a-MoO3 (4.1 OH/nm², model of Mo native oxide) vs. a-SiO2 (4.1 OH/nm²), initial uptake of dicarbonyl(methylcyclopentadienyl)(nitrosyl)molybdenum with no inhibitor, p_precursor = 10 Pa | transition-state theory on r2SCAN+rVV10 (no better than guessing on published processes) (remark: this method missed its lab check on sticking probabilities; first steps on ideal surfaces, not a film's selectivity; one patch of a glass that a learned potential made; the slab has a lower form; this approach missed its lab check on selectivity; uptake on oxidised Mo is rough) | decades of uptake selectivity, oxidised Mo over SiO2, at 150 °C 10.9 | decades of uptake selectivity, oxidised Mo over SiO2, at 250 °C 8.6 | decades of uptake selectivity, oxidised Mo over SiO2, at 350 °C 7.0